Computed values

| formula | space group | case | theory | (0/+1) CTL above the VBM [eV] | (0/+1) CTL below the CBM [eV] |
|---|---|---|---|---|---|
| 3C-carborundum | F-43m | boron–hydrogen complex (B$_{C}$–H$_{i}$) | HSE06 | 0.01 | 2.21 |